Computed values

Within HSE06 ΔSCF, a Si atom (bonded to 3 Si at 2.34 to 2.42 Å; 2.3 Å from the defect's centre; 3.1 Å into the Si0.75Ge0.25 from the Si0.75Ge0.25/SiO2 interface at the channel's upper face) at a Si vacancy (charge -1; spin moment 1 μB; 1.7 Å into the Si0.75Ge0.25 from the Si0.75Ge0.25/SiO2 interface at the channel's upper face) in a stack of HfO2/SiO2 bilayer on (001)-oriented Si0.75Ge0.25 epitaxially strained to the Si lattice (remark: atoms' shifts narrowly missed their lab check; one small model of the interface; the alloy is an ordered stand-in; the mean of any spin-split line; atoms move off their sites; includes a move of the unpaired electrons, which photoemission may not show; the frozen core made Si's shifts 12% too large in test molecules) is found to have a Si 2p core-level shift relative to the mean binding energy inside defect-free Si0.75Ge0.25 of -0.76 eV.